Calculated properties

- ZnSe(110)/Lu interface: r²SCAN interface energy -2.43 J/m²
- GaAs(110)/Sc interface: r²SCAN interface energy -2.79 J/m²
- Cr on GaP(110): r²SCAN interface energy 1.10 J/m²
- Cd2SeTe(110)/Cd interface: r²SCAN interface energy 0.482 J/m²
- ZnTe(110)/Cd interface: r²SCAN interface energy 0.147 J/m²
- Si(110)/Zr5Si3 interface: r²SCAN interface energy 0.929 J/m²
- Ga on InAlAs2(001): r²SCAN interface energy 0.301 J/m²
- Al on AlAs(001): r²SCAN interface energy 0.973 J/m²
- ZnTe(110)/Sn interface: r²SCAN interface energy 0.462 J/m²
- CdS(0001)/Lu interface: r²SCAN interface energy -4.39 J/m²
- InP(001)/Hf interface: r²SCAN interface energy -1.25 J/m²
- ZrN on GaAs(001): r²SCAN interface energy 1.37 J/m²
- CdTe(001)/La interface: r²SCAN interface energy -2.86 J/m²
- CdS(10-10)/W interface: r²SCAN interface energy 1.46 J/m²
- Cd2SeTe(001)/Er3Si5 interface: r²SCAN interface energy -0.174 J/m²
- Cr3Ge on Ge(110): r²SCAN interface energy 1.59 J/m²
- SiGe(001)/CoSi2 interface: r²SCAN interface energy 1.30 J/m²
- AuAl2 on GaP(110): r²SCAN interface energy 1.07 J/m²
- InP(001)/Pd2Si interface: r²SCAN interface energy 0.804 J/m²
- CdZnTe2(001)/Ti interface: r²SCAN interface energy 0.135 J/m²
- GaAs(110)/Sc3Si5 interface: r²SCAN interface energy 0.150 J/m²
- Cd on InGaP2(001): r²SCAN interface energy 0.517 J/m²
- Ge(110)/ZrGe interface: r²SCAN interface energy 1.16 J/m²
- GaSb(001)/Dy interface: r²SCAN interface energy -2.53 J/m²